Simulation summary

Crystal	Space group	Case	Functional	Remark	Result
In2SeS	-	Cl at the Se position in a sheet, 1 of 9 replaced	DFT (PBE)	doubtful	total spin moment ms of the cell 0.500 μB; largest on-site spin moment 0.019 μB
monoclinic Ba4ICl7	No. 6	neutral H interstitial defect, 24-atom simulation cell	PBEsol+D3(BJ)	-	total spin moment ms of the cell 1 μB
orthorhombic GeSiO4	No. 65	N at the O position (next to 2 Ge and 1 Si), 1 of 16 replaced	DFT (r2SCAN)	-	total spin moment ms of the cell 1 μB
trigonal Ga3P2As	No. 156	Fe at the Ga position (next to 4 P), 1 of 12 replaced	DFT (PBE)	doubtful: the moment doesn't fit the electron count, so bands are partly filled on this k-mesh	total spin moment ms of the cell 2.222 μB; largest on-site spin moment 1.999 μB
cubic Ca2Ge	No. 225	neutral interstitial Ca, 48-atom simulation cell	DFT-LDA	doubtful: the moment doesn't fit the electron count, so bands are partly filled on this k-mesh	total spin moment ms of the cell 0.946 μB; largest on-site spin moment 0.016 μB
trigonal Mo2SeTe3	No. 156	neutral Se vacancy defect, 24-atom simulation cell	HSEsol	doubtful	total spin moment ms of the cell 0.500 μB; largest on-site spin moment 0.189 μB
wurtzite SiC	-	P at the C position, 1 of 24 replaced	TPSS	doubtful	total spin moment ms of the cell 0.211 μB; largest on-site spin moment 0.003 μB
monoclinic SiSe2	No. 15	P at the Se position, 1 of 24 replaced	DFT-LDA	-	total spin moment ms of the cell 1 μB; largest on-site spin moment 0.639 μB